## chromium(II) phosphate (space group #14), at 600 K
r2SCAN+U results
ω at 50% κ_ph accumulation: 72 cm-1
ω at 90% κ_ph accumulation: 209 cm-1

## SrCa8As6 (space group R-3), at 300 K
r2SCAN+rVV10 results
ω at 50% κ_ph accumulation: 42 cm-1
ω at 90% κ_ph accumulation: 108 cm-1

## Ta2RuPtSn2 (space group I-42d), at 300 K
r2SCAN results
ω at 50% κ_ph accumulation: 55 cm-1
ω at 90% κ_ph accumulation: 122 cm-1

## Cr2TeO6 (space group #136), at 300 K
r2SCAN+U results
ω at 50% κ_ph accumulation: 100 cm-1
ω at 90% κ_ph accumulation: 242 cm-1

## scheelite-type strontium molybdate (space group #88), at 600 K
r2SCAN results
ω at 50% κ_ph accumulation: 65 cm-1
ω at 90% κ_ph accumulation: 295 cm-1

## tri-α-PbO2-type zinc tantalate, at 600 K
r2SCAN results
ω at 50% κ_ph accumulation: 55 cm-1
ω at 90% κ_ph accumulation: 295 cm-1

## SrPdWO6 (space group P312), at 300 K
r2SCAN results
ω at 50% κ_ph accumulation: 60 cm-1
ω at 90% κ_ph accumulation: 148 cm-1

## yttrium sulfide (space group #62), at 600 K
r2SCAN results
ω at 50% κ_ph accumulation: 65 cm-1
ω at 90% κ_ph accumulation: 156 cm-1

## KV5Se8 (space group #8), at 600 K
r2SCAN results
ω at 50% κ_ph accumulation: 40 cm-1
ω at 90% κ_ph accumulation: 103 cm-1

## cerium fluorosulfide (space group #129), at 600 K
r2SCAN results
ω at 50% κ_ph accumulation: 66 cm-1
ω at 90% κ_ph accumulation: 197 cm-1

## MgNiGe2O6 (space group #15), at 600 K
r2SCAN+U results
ω at 50% κ_ph accumulation: 61 cm-1
ω at 90% κ_ph accumulation: 196 cm-1

## Ca3Cr2Ti3O12 (space group #230), at 600 K
r2SCAN+U results
ω at 50% κ_ph accumulation: 59 cm-1
ω at 90% κ_ph accumulation: 188 cm-1

## CdIn4As4Se (space group #160), at 300 K
r2SCAN+rVV10 results
ω at 50% κ_ph accumulation: 32 cm-1
ω at 90% κ_ph accumulation: 73 cm-1

## Ni2FeAsO6 (space group #146), at 300 K
r2SCAN+U results
ω at 50% κ_ph accumulation: 84 cm-1
ω at 90% κ_ph accumulation: 181 cm-1

## GeTeSe (space group #12), at 300 K
r2SCAN+rVV10 results
ω at 50% κ_ph accumulation: 59 cm-1
ω at 90% κ_ph accumulation: 103 cm-1

## CaMgGe2O6 (space group C2/c), at 600 K
r2SCAN results
ω at 50% κ_ph accumulation: 73 cm-1
ω at 90% κ_ph accumulation: 253 cm-1

## Gd2Pd2O5 (space group #84), at 600 K
r2SCAN results
ω at 50% κ_ph accumulation: 51 cm-1
ω at 90% κ_ph accumulation: 191 cm-1

## Nb2Co2GaSb (space group #122), at 300 K
r2SCAN results
ω at 50% κ_ph accumulation: 89 cm-1
ω at 90% κ_ph accumulation: 188 cm-1

## ferrobustamite (Ca5FeSi6O18), at 600 K
r2SCAN+U results
ω at 50% κ_ph accumulation: 66 cm-1
ω at 90% κ_ph accumulation: 503 cm-1

## strontium dialuminate (space group #31), at 300 K
r2SCAN results
ω at 50% κ_ph accumulation: 309 cm-1
ω at 90% κ_ph accumulation: 568 cm-1

## SrGe4O9 (space group P321), at 600 K
r2SCAN results
ω at 50% κ_ph accumulation: 121 cm-1
ω at 90% κ_ph accumulation: 383 cm-1

## ordered Na0.5Li0.5NbSe2 (space group #164), at 300 K
r2SCAN results
ω at 50% κ_ph accumulation: 90 cm-1
ω at 90% κ_ph accumulation: 131 cm-1

## Y3ONS2 (space group #12), at 300 K
r2SCAN results
ω at 50% κ_ph accumulation: 66 cm-1
ω at 90% κ_ph accumulation: 157 cm-1

## ZnVO3F (space group #11), at 300 K
r2SCAN results
ω at 50% κ_ph accumulation: 125 cm-1
ω at 90% κ_ph accumulation: 609 cm-1